DFT results

formula & symmetry & system & method & remark & calculated band-gap energy [eV] & measured \\
\hline
zinc blende SiGe & No. 216 & +3.6% axial strain along [001] at fixed cross-section & DD-RSH-CAM & - & 0.85 & Si0.5Ge0.5 (alloy, amorphous): optical gap 1.43 eV (film, hydrogenated a-Si,Ge:H, about 50 at.% Ge, magnetron sputtered, Tauc plot) \\
tetragonal CaCu$_{2}$SiO$_{4}$ & No. 121 & - & evGW0@r²SCAN & doubtful: differences from other cells or methods may come from unequal k-meshes, smearings or other settings & 2.04 & - \\
monoclinic hafnium(IV) oxide & - & - & HSE & - & 5.69 & band gap 5.7 eV (monoclinic) \\
trigonal Zn$_{2}$SSe & No. 156 & (0001) biaxial strain, ε = +1% & r²SCAN & - & 2.08 & - \\
Ga3NP2 & I-4m2 & -3% uniaxial strain along [001], other dimensions held & GGA-PBEsol & - & 0.39 & - \\
CaZn3O4 & Amm2 & - & HSE & - & 2.84 & - \\
VFe2ScN & P4/mmm & - & HSE & - & 0.00 & - \\
PCl3 & P63 & - & HSE06+D3 & - & 5.41 & - \\
orthorhombic B$_{3}$NP$_{2}$ & No. 44 & uniaxial [010] strain of +1.5% & HSE & - & 1.51 & - \\
rhombohedral CsScSeTe & No. 160 & - & LDA & - & 0.75 & - \\
Bi2In2S5O & P1 & -2.25% biaxial strain in the (010) plane, other dimensions held & HSE & - & 2.00 & - \\
rock salt lanthanum monophosphide & No. 225 & - & GGA-PBEsol & - & 0.00 & - \\